DFT results

Calculations on Cs2Cd3Zr2S8 (space group P-1) with PBEsol (remark: without LO-TO splitting) yield a top optical phonon of 392 cm-1. Calculations on Li4Pd4Ge (space group I4/mmm) with PET-OMat-S (machine-learned potential) (remark: without LO-TO splitting) yield a top optical phonon of 417 cm-1. Calculations on Ba2SbO6 (space group Fm-3m) with PBEsol (remark: without LO-TO splitting) yield a top optical phonon of 607 cm-1. Calculations on ordered Cs0.5Rb1.5KAs (space group P3m1) (pressure: 3 GPa) with r2SCAN (remark: without LO-TO splitting) yield a top optical phonon of 164 cm-1. With PBEsol, we obtain for TiVGe (space group I4/mmm) (remark: without LO-TO splitting) a top optical phonon of 326 cm-1. Calculations on ordered Mg0.5Zn0.5Se0.25Te0.75 (space group P-4m2) (same cell size and shape as Cd2Zn2SeTe3) with HSE06 (remark: without LO-TO splitting) yield a top optical phonon of 301 cm-1. With HSE06, we obtain for HgAl2 (space group Fm-3m) (same cell size and shape as AuAl2) (remark: without LO-TO splitting) a top optical phonon of 285 cm-1. With r2SCAN, we obtain for ZnHfN2 (space group P3m1) (remark: without LO-TO splitting) a top optical phonon of 708 cm-1.